Simulation summary

Q: What does HSE give for weberite-type Ag₂ZnAlF₇?
A: The electronic permittivity is 2.38, the refractive index is 1.54, the birefringence is 0.006, the reflectance below the gap is 0.045 and the electronic polarisability is 10.4 Å³ per formula unit.

Task: estimate the r²SCAN result for Zn₃TeS₂ [Cc, #9].
Answer: elastic constant (C46) -11.5 GPa

Task: estimate the HSE06 + spin-orbit coupling result for SrYCuSe2S [Cmcm].
Answer: undoped conductivity over relaxation time (900 K) 3.4e-05 ×10¹⁸ per Ω m s

Task: estimate the r²SCAN result for La₃ScO₆ [Cmc2₁, #36] (at 600 K).
Answer: frequency below which heat is carried (50%) 48 cm-1 and frequency below which heat is carried (90%) 206 cm-1

Q: What does r²SCAN give for Si(CN2)2 [Pn-3m] (remark: has imaginary modes)?
A: The electronic permittivity is 2.47, the refractive index is 1.57, the birefringence is 0.000, the reflectance below the gap is 0.050, the electronic polarisability is 11.5 Å³ per formula unit and the highest polar longitudinal frequency is 2406 cm-1.

Task: estimate the r²SCAN+rVV10 result for PaS2I [Pmmn] (at 300 K).
Answer: frequency below which heat is carried in 100 nm grains (50%) 53 cm-1 and frequency below which heat is carried in 100 nm grains (90%) 212 cm-1

Q: What does r²SCAN give for melilite-type Gd₂Be₂GeO₇ (remark: without LO-TO splitting)?
A: The top optical phonon is 966 cm-1.

Task: estimate the r²SCAN+rVV10 result for WTe₂ [Pmn2₁, #31].
Answer: mean linear thermal expansion at 300 K 6.6 ppm/K, mean linear thermal expansion from 300 to 1000 K 6.5 ppm/K, fully quasi harmonic thermal expansion at 300 K 6.9 ppm/K, electrons part of thermal expansion -0.2 ppm/K, mean Gruneisen parameter at 300 K 0.39 and thermal pressure at 300 K 0.58 MPa/K

Q: What does r²SCAN+rVV10 give for CdInSbTe [R3m, #160]?
A: The mean on site force constant (Cd) is 74 N/m, the mean on site force constant (In) is 112 N/m, the mean on site force constant (Sb) is 133 N/m and the mean on site force constant (Te) is 101 N/m.

Q: What does r²SCAN+rVV10 and r²SCAN give for K₃NaSn₃Se₈ [P4/nbm, #125]?
A: The strongest infrared line is 206 cm-1, the strongest infrared line's intensity is 504 km/mol, the total infrared intensity is 1984 km/mol and the highest polar longitudinal frequency is 268 cm-1.

Task: estimate the HSE06 + spin-orbit coupling result for holes in the valence band of ZrSn₂O₆ [P3̄1m, #162].
Answer: highest power factor over relaxation time (300 K) 29 ×10¹⁰ W/(m K² s), highest power factor over relaxation time (600 K) 50 ×10¹⁰ W/(m K² s) and highest power factor over relaxation time (900 K) 55 ×10¹⁰ W/(m K² s)

Q: What does HSE06 + spin-orbit coupling give for As₂Te₂S [P1̄, #2]?
A: The undoped Seebeck coefficient (best conducting, 600 K) is -550 μV/K, the undoped Seebeck coefficient (best conducting, 900 K) is -413 μV/K, the undoped Seebeck coefficient (second, 600 K) is 273 μV/K, the undoped Seebeck coefficient (second, 900 K) is 205 μV/K, the undoped Seebeck coefficient (third, 600 K) is -200 μV/K and the undoped Seebeck coefficient (third, 900 K) is -99 μV/K.